Compound  Symmetry  System  Method  Remark  Result
Pd$_{5}$Sr  P6/mmm, hexagonal  -  DFT (PBEsol)  not checked against measurements  squared Drude plasma frequency (ħω_p)² along a 18.9 eV²; squared Drude plasma frequency (ħω_p)² along c 29.6 eV²
amorphous ternary oxide containing indium and gallium in a mole ratio of 3 to 1  -  In atom (bonded to 5 O; to 6 O without the defect; 2.57 Å from the defect) at an O vacancy (charge +2; the missing O was bonded to 4 In; nearest metals In at 2.4 Å, In at 2.5 Å, In at 2.6 Å, In at 3.1 Å and In at 3.2 Å)  HSE06 on r2SCAN geometries  such values missed their lab check, which had only other elements; a learned potential made the glass; includes a lasting rearrangement of the glass  ¹¹⁵In nuclear quadrupole coupling constant (C_Q) -209 MHz
clean Mo(110) surface  -  reaction MoOCl4 → MoOCl3* + Cl* at a full inhibitor layer of bis(dimethylamino)dimethylsilane (bound by SiMe2(NMe2)2 → SiC6H17N2* + ½ H2; 2.0 per nm²), less one molecule per cell,, in-plane cell area 1.54 nm², pressure of the gas 10 Pa  transition-state theory on rev-vdW-DF2//r2SCAN+rVV10  not checked against measurements; with estimated vibrations  log10[k(400 °C)/s⁻¹] for the adsorbed precursor state reacting 12.4
amorphous In-Ga-Zn oxide (In:Ga:Zn = 5:1:3)  -  12 O atoms (those within 4 Å of the defect) at an O vacancy (charge 0; the missing O was bonded to 2 In and 1 Zn; nearest metals In at 1.4 Å, In at 2.1 Å, Zn at 2.2 Å, In at 3.2 Å and Zn at 3.3 Å)  r2SCAN meta-GGA  not checked against measurements; a learned potential made the glass  average initial-state O 1s BE shift vs. the same atoms in the defect-free cell 0.00 eV
ligand redistribution WF$_{6}$(g) + BCl$_{3}$(g) → WClF$_{5}$(g) + BCl$_{2}$F(g)  -  -  transition-state theory with Eckart tunneling on ωB97M-V//ωB97X-D3(BJ)  not checked against measurements  log₁₀ reaction probability per collision (100 °C, high-pressure limit) -15.1; log₁₀ reaction probability per collision (200 °C, high-pressure limit) -12.8; log₁₀ reaction probability per collision (300 °C, high-pressure limit) -11.4; log₁₀ reaction probability per collision (400 °C, high-pressure limit) -10.3
HfI4 adsorbed on dried amorphous SiO2, with strained, exposed Si and 1.4 free OH per nm²  -  coverage 0.69 per nm², reacted: its Hf on 1 O, 1 of its I on 1 Si, inserted into a surface bond, and in the surface 1 Si-O bond opened  rev-vdW-DF2//r2SCAN+rVV10  the same calculation in r2SCAN+rVV10 missed its lab check; one small patch, and a learned potential made the glass; the surface is metastable, as it has a lower form; other products may be lower  adsorption energy of the reacted state relative to the gas-phase molecule (negative if exothermic) -1.25 eV
gas-phase reaction Al(N(CH3)2)2(MeCp) → AlH(N(CH3)2)2 + cyclo[C(CH2)CHCHCHCH]  -  -  transition-state theory on CCSD(T)//PBE0-D3(BJ) with Lindemann falloff  the same calculation in ωB97M-V missed its lab check on main-group rates; a bond opens before this saddle, over an unknown barrier  upper bound on the rate constant as log10(k/s⁻¹), 300 °C, 100 Pa N$_{2}$ -5.7
amorphous ternary oxide containing indium and zinc in a mole ratio of 1 to 3  -  O atom (bonded to 1 In and 3 Zn; 2.67 Å from the defect) at interstitial H (charge -1; as H on metal; nearest metals Zn at 1.6 Å, Zn at 1.9 Å, In at 2.9 Å, Zn at 3.0 Å and Zn at 3.0 Å)  r2SCAN meta-GGA  such values missed their lab check; a learned potential made the glass; usually not the lowest form at this charge  ¹⁷O C_Q -2.64 MHz; quadrupolar asymmetry parameter η$_{Q}$ 0.48
gas-phase reaction Zr(MeCp)Br3 → Zr(MeCp)Br2 + Br  -  -  a collision-limit estimate on CCSD(T)//PBE0-D3(BJ)  not checked against measurements  log10 of the upper-bound first-order rate constant (s⁻¹) in the high-pressure limit at 200 °C -26.0; log10 of the upper-bound first-order rate constant (s⁻¹) in the high-pressure limit at 300 °C -18.5; log10 of the upper-bound first-order rate constant (s⁻¹) in the high-pressure limit at 400 °C -13.2
gas-phase abstraction Co(tmeda)Cl2 + CH3 → Co(CH3N(CH3)CH2CHN(CH3)CH3)Cl2 + CH4  -  tmeda: tetramethylethylenediamine  PW6B95-D3(BJ)//ωB97X-D3(BJ)  the same calculation in ωB97M-V missed its lab check on transition metals' reaction enthalpies; spin-contaminated  molar reaction enthalpy Δ$_{r}$H at T = 298 K -66.5 kJ mol⁻¹
(001) facet of SnF$_{4}$  -  reaction Sn(CH3)* + F* + CH4(g) → Sn(CH3)2* + HF(g) at a top Sn atom (originally bonded to 6 F), simulation cell with a 1.65 nm² cross-section parallel to the surface  r2SCAN+rVV10  not checked against measurements; a state may be metastable  ΔE$_{rxn}$ for the ligand-uptake step 1.97 eV
amorphous In-Ga-Zn oxide (In:Ga:Zn = 1:3:6)  -  O atom (bonded to 1 In, 1 Ga and 1 Zn; 2.83 Å from the defect) at an O vacancy (charge 0; the missing O was bonded to 1 Ga and 2 Zn; nearest metals Zn at 1.6 Å, Ga at 1.6 Å, Zn at 2.2 Å, Zn at 2.6 Å and Ga at 3.3 Å)  r2SCAN meta-GGA  not checked against measurements; a learned potential made the glass; with the core hole its sign may differ  O 1s BE shift (initial state only) vs. mean O BE of the defect-free film -0.33 eV; change in the atom's initial-state O 1s binding energy on introducing the defect 0.10 eV
bare Ru(0001)  -  C atom (bonded to 3 H and N, and to Ru of the surface; one of 2 alike) of intact adsorbed Ta(NMe2)5, coverage 0.99 per nm²  r2SCAN ΔSCF on r2SCAN+rVV10 geometries  not checked against measurements; at best metastable, as a reacted form is lower  C 1s CLS vs. C bonded to 3 H and N in gaseous pentakis(dimethylamido)tantalum(V), aligned to the vacuum level by adding the adsorbate-free slab's work function -0.39 eV; initial-state part of the C 1s shift (relative to C bonded to 3 H and N in gaseous Ta(NMe2)5, after adding the adsorbate-free surface's work function) 2.32 eV; final-state (screening) part of the C 1s shift (relative to C bonded to 3 H and N in gaseous Ta(NMe2)5, after adding the adsorbate-free surface's work function) -2.71 eV
polar o-Hf$_{0.5}$Zr$_{0.5}$O$_{2}$ co-doped with cation-site Ta (3.12%) and anion-site N (1.56%)  -  fully relaxed Zr$_{16}$Hf$_{15}$TaO$_{63}$N supercell, one special quasi-random structure  DFT-LDA  not checked against measurements  bulk modulus (Voigt–Reuss–Hill average) 233 GPa; G$_{VRH}$ 115 GPa
orthorhombic Hf$_{0.5}$Zr$_{0.5}$O$_{2}$ sandwiched between W(001) electrodes with 6.0 additional O atoms/nm²  -  O atom (bonded to 1 W at 1.85 Å and 1 Hf at 1.95 Å with an angle of 127°; 2.7 Å from the defect's centre; 1.5 Å into the orthorhombic Hf0.5Zr0.5O2 from the electrode's outer plane that the polarization points away from) at F on O's site (1.9 Å into the orthorhombic Hf0.5Zr0.5O2 from the electrode's outer plane that the polarization points away from) in a stack  r2SCAN ΔSCF  atoms' shifts narrowly missed their lab check; one small model of the interface; the stack has a lower, rebuilt form  O 1s CLS vs. the same atom with the defect absent 0.31 eV
beta-Ga2O3  C2/m  Hg on Ga's site, on the Ga site with 6 O neighbours at a mean 2.00 Å, net spin 1 μB at charge 0 and 0 μB at charge -1  HISS  such values missed their lab check  vertical emission energy for radiative capture of an electron by the defect in charge state 0 2.10 eV; vertical optical ionization energy, electron to the conduction band, initial charge state -1 4.38 eV
gaseous MoCp2Br⁺  -  singlet, cation of: bromobis(cyclopentadienyl)molybdenum  ωB97X-D3(BJ)  a ground state's spin is unsure  Mo Hirshfeld charge 0.53 e; net charge on each Cp ligand from Hirshfeld population analysis 0.29 e; Br Hirshfeld charge -0.10 e
periodic (110) heterostructure of alternating SrTiO$_{3}$ and BaZrO$_{3}$ perovskite layers  -  3 and 1 cation planes in turn, stress-free, space group Pmc21, pseudocubic axes a ≤ b  DFT-LDA  not checked against measurements; its symmetry isn't settled; omits the quantum motion that keeps real SrTiO3 non-polar  average polar displacement of Ti along a 0.000 angstrom; mean Ti polar displacement ⟨u$_{b}$⟩ 0.000 angstrom; polar displacement parallel to c averaged over titanium sites 0.135 angstrom
gaseous InBr3  -  name: indium tribromide  binary-encounter-Bethe (BEB) theory on Hartree-Fock orbitals with an ωB97M-V threshold  not checked against measurements  total EI cross section (100 eV) 14.4 Å²; total EI cross section (200 eV) 11.0 Å²; total EI cross section (500 eV) 6.40 Å²; total EI cross section (1000 eV) 3.88 Å²
H-terminated Si(111) (one H per surface Si atom)  -  ordered monolayer of the alkyne C12H5F17 (Si-H* + R-C≡CH → Si-CH=CHR*, R = 1H,1H,2H,2H-perfluorodecyl), grafting density 3.13 molecules/nm², 2 per simulation cell  BEEF-vdW on rev-vdW-DF2 geometries  this kind of calculation missed its lab check; such changes were mostly too negative  work function shift ΔΦ on coating (vacuum-level step, excluding band bending) 0.97 eV
tetragonal TiPbO$_{3}$  -  $\mathrm{H_{i}}$ defect  HSE06 hybrid DFT  a lower state may be missing  maximum stable charge state, q$_{max}$ 1 e; q$_{min}$ (lowest stable charge state) -1 e
Al2Ti  Cmmm  interstitial Al, with the a axis shorter than b  r2SCAN meta-GGA  not checked against measurements  pressure derivative of the migration enthalpy, ∂H$_{m}$/∂p, for hops along b 3.8 Å³; ν$_{0}$ (Vineyard), b-axis hop 11 THz; absolute value of the imaginary vibrational frequency of the transition state for the hop along b 5.2 THz
gas-phase dissociative ionization e⁻ + CH3C≡CH → C2H⁺ + CH3 + 2 e⁻  -  parent molecule: propyne  ωB97M-V//ωB97X-D3(BJ)  -  reaction threshold energy from thermochemistry at 0 K 17.01 eV
amorphous indium gallium zinc oxide with an atomic ratio of In:Ga:Zn = 3:1:2  -  O atom (bonded to 2 In and 1 Zn; to 3 In and 1 Zn without the defect; 2.58 Å from the defect) at an O vacancy (charge 0; the missing O was bonded to 2 In and 1 Ga; nearest metals Ga at 1.5 Å, In at 1.8 Å, In at 2.5 Å, Ga at 3.4 Å and Zn at 3.5 Å)  LAK on r2SCAN geometries  such values missed their lab check; a learned potential made the glass  ¹⁷O C_Q 4.42 MHz
pristine (100)-oriented Si$_{0.5}$Ge$_{0.5}$ surface with p(2×2)-ordered asymmetric dimers  -  one impact of a neutral 25 eV Ar atom, incident along the normal, aimed at a point 0.1 Å from the middle of the widest gap between the top atoms, on a line that passes 0.51 Å from Ge 2.9 Å below the top and 1.52 Å from Ge 4.3 Å below the top, slab at 0 K  r2SCAN+rVV10 on r2SCAN geometries  not checked against measurements; one trajectory, not a mean; too near zero to tell its sign  reaction energy for initial slab + free projectile → relaxed slab + outgoing species at rest 0.00 eV
intermediate species in the formation of MoH(O)(BH$_{2}$O)I$_{2}$ from MoO$_{2}$I$_{2}$ and BH$_{3}$ by gas-phase addition  -  2S+1 = 1, both reactant-side and product-side bonds present  ωB97M-V//ωB97X-D3(BJ)  not checked against measurements  H(298 K) − ΣH(free reactants, 298 K) -79.9 kJ mol⁻¹
polar Pca2₁ phase of ZrO$_{2}$ with 6.25 cat.% Gd and compensating vacancies on 1.56% of O sites  -  -1% biaxially strained (111) film, disorder represented by a single Zr$_{30}$Gd$_{2}$O$_{63}$ SQS, concerted polarization flip, polar and spacer layers exchanging roles  DFT (PBEsol)  not checked against measurements  ferroelectric switching energy barrier 21.4 meV per formula unit; relative energy of the reversed state (initial state = 0, dopants not redistributed) 10.1 meV per formula unit; ½ΔP on switching, c-axis component 50.1 μC/cm²
amorphous In-Ga oxide (In:Ga = 1:1)  -  O atom (bonded to 2 In and 1 Ga; 3.71 Å from the defect) at an O vacancy (charge 0; the missing O was bonded to 3 In; nearest metals In at 1.7 Å, In at 1.9 Å, In at 2.6 Å, Ga at 3.4 Å and Ga at 3.5 Å)  r2SCAN meta-GGA  such values missed their lab check; a learned potential made the glass  ¹⁷O C_Q 3.66 MHz; quadrupolar asymmetry parameter η$_{Q}$ 0.68
gas-phase reaction NbI2 → NbI + I  -  -  a collision-limit estimate on CCSD(T)//PBE0-D3(BJ)  not checked against measurements  log10 of the upper-bound first-order rate constant (s⁻¹) in the high-pressure limit at 200 °C -23.7; log10 of the upper-bound first-order rate constant (s⁻¹) in the high-pressure limit at 300 °C -16.8; log10 of the upper-bound first-order rate constant (s⁻¹) in the high-pressure limit at 400 °C -11.9
wurtzite-type GaN with zinc substituted on 16.7% and zirconium on 16.7% of the cation sites  -  single-domain, fully relaxed Ga$_{32}$Zn$_{8}$Zr$_{8}$N$_{48}$ supercell, one special quasi-random structure  r2SCAN+rVV10  -  clamped-ion piezoelectric coefficient e33 -0.93 C/m2; internal-strain part of the piezoelectric stress constant e33 2.71 C/m2; clamped-ion C33 397 GPa
Pb  Fm-3m  averaged over orientations, single crystal with fully diffuse surfaces  PBEsol + a Boltzmann size-effect model  the lattice has imaginary phonons at 295 K in one or more functionals  film resistivity ρ at t = 5 nm, T = 295 K 18.8 μΩ-cm; film resistivity ρ at t = 10 nm, T = 295 K 14.9 μΩ-cm; film resistivity ρ at t = 20 nm, T = 295 K 12.8 μΩ-cm; film resistivity ρ at t = 50 nm, T = 295 K 11.7 μΩ-cm
initially bare Pt(111), after adsorbing 11.2 Cl per nm²  -  removal of one surface atom as PtCl2(g), 0.80 nm² cell  r2SCAN+rVV10  not checked against measurements; a rebuilt layer, which a real surface needn't reach; an upper bound  energy required for removal at the least strongly held site found, any ligands being taken from the surface 2.33 eV